PBEsol+D3(BJ) gives S substituting for P (site 4 of 5) in B6P5As (space group Cm) (1 in 15) (remark: doubtful: it includes the strain energy of another functional's geometry) a substitution energy of 1.28 eV. PBE predicts that Sn substituting for Sb (next to 3 Al and 1 In) in InAlSb2 (space group R3m) (1 in 14) (remark: doubtful) has a substitution energy of 0.79 eV. r²SCAN predicts that a Li-on-Mg substitution in B2 MgSc (1/16 substitution) has a substitution energy of 0.61 eV. MACE-MPA-0+D3(BJ) (machine-learned potential) gives a Ge-on-Si substitution (site 2 of 2) in alpha-silicon nitride (space group #159) (1/12 substitution) a substitution energy of 2.65 eV. PBEsol gives a Sb-on-Ge substitution (site 4 of 4) in ordered WGe<sub>0.8</sub>Si<sub>1.2</sub> (space group #1) (1/8 substitution) a substitution energy of 1.64 eV. PET-OMat-S+D3(BJ) (machine-learned potential) predicts that a Hg-on-Ga substitution (site 2 of 3) in InGa<sub>3</sub>Te<sub>2</sub>Se<sub>2</sub> (space group #156) (1/12 substitution) has a substitution energy of 0.81 eV. PBE+D3(BJ) predicts that S on a lattice site in selenium (space group #152) (1/27 substitution) has a substitution energy of 0.02 eV. PET-OMAD-S+D3(BJ) (machine-learned potential) gives an As-on-Se substitution in ordered CdSe<sub>0.5</sub>Te<sub>0.5</sub> (space group #156) (1/9 substitution) a substitution energy of 1.47 eV. r²SCAN predicts that C substituting for O in NaNO2 (space group Imm2) (1 in 16) has a substitution energy of 2.90 eV. PET-MAD-S 1.6 (machine-learned potential) gives a Cd-on-In substitution (next to 1 P and 3 Sb) in ordered InP<sub>0.5</sub>Sb<sub>0.5</sub> (space group #160) (1/14 substitution) a substitution energy of 0.49 eV. PBEsol predicts that Ta substituting for Zr in ZrTi2N3 (space group P-3m1) (1 in 4) has a substitution energy of 1.38 eV. PBEsol+D3(BJ) predicts that an In-on-Cd substitution in CdSnS<sub>3</sub> (space group #148) (1/6 substitution) (remark: doubtful: it includes the strain energy of another functional's geometry) has a substitution energy of 0.10 eV. PBEsol gives a P-on-C substitution in Zr<sub>4</sub>Al<sub>2</sub>CN (space group #164) (1/4 substitution) a substitution energy of 0.20 eV. r²SCAN predicts that a Sc-on-Hf substitution in orthorhombic perovskite strontium hafnate (space group #62) (1/8 substitution) has a substitution energy of 3.18 eV. PBE predicts that a P-on-Sn substitution (next to 1 Ge and 3 Si) in ordered Sn<sub>0.25</sub>Ge<sub>0.625</sub>Si<sub>0.125</sub> (space group #156) (1/8 substitution) (remark: doubtful) has a substitution energy of 0.26 eV. MACE-MPA-0+D3(BJ) (machine-learned potential) gives S substituting for Br (site 4 of 12) in NaLiNb2Br12 (space group Pc) (1 in 24) a substitution energy of 1.30 eV. PET-OMat-S+D3(BJ) (machine-learned potential) gives a Sb-on-Pb substitution in PbSiC<sub>2</sub> (space group #160) (-1% biaxial strain in the (0001) plane (indexed on the ordered cell), 1 in 7) a substitution energy of -1.21 eV. PET-OMat-S (machine-learned potential) gives Sb substituting for Pb in PbTiO3 (space group P-1) (1 in 8) a substitution energy of 0.32 eV. MACE-MPA-0 (machine-learned potential) predicts that an Al-on-Ge substitution in Zn<sub>2</sub>SnGeO<sub>6</sub> (space group #146) (1/4 substitution) has a substitution energy of -2.74 eV. MACE-MPA-0 (machine-learned potential) predicts that a B-on-C substitution in Ti<sub>2</sub>CN (space group #166) (1/7 substitution) has a substitution energy of 1.12 eV. PBE gives Al substituting for Ge (site 1 of 3) in Ge3Si3N8 (space group Cc) (1 in 6) a substitution energy of -1.21 eV. PBE predicts that a Zr-on-Hf substitution in C15 HfZn<sub>2</sub> (space group #227) (1/8 substitution) (remark: doubtful: it includes the strain energy of another functional's geometry) has a substitution energy of -0.24 eV. PBE gives Cd substituting for Al in Ba2AlTaO6 (space group P4/mmm) (1 in 4) (remark: doubtful) a substitution energy of 4.95 eV. PET-OMat-S (machine-learned potential) gives a Si-on-As substitution (site 4 of 5) in ordered Ga<sub>0.6</sub>Al<sub>0.4</sub>As (space group #8) (1/15 substitution) a substitution energy of 1.33 eV.